Calculated properties

## ordered MgSe0.5Te0.5 (11-20) surface [#156], 11.0 Å thick film
PBEsol results
EA: 3.47 eV

## Ga2Al3As3Sb2 [Imm2], (010) surface, 8.3 Å film
r2SCAN results
EA: 4.01 eV

## Cu2HgGeS3Te (010) surface [#8], 7.9 Å thick film
r2SCAN results
EA: 4.16 eV

## HfV2O6 [C2/m], (110) surface, 6.5 Å film
AM05 results
EA: 4.25 eV

## BaCrO4 (100) surface [#63], 7.7 Å thick film
PBEsol results
EA: 4.38 eV

## BiF2Cl [Cmcm], (001) surface, 3.6 Å film
vdW-DF3-opt1 results
EA: 5.16 eV

## Rb2SiH5F [I4mm], (100) surface, 5.7 Å film
PBEsol results
EA: 1.61 eV

## MnBiS2Br (100) surface [#12], 6.2 Å thick film
HISS results
remark: not the ground state
EA: 3.79 eV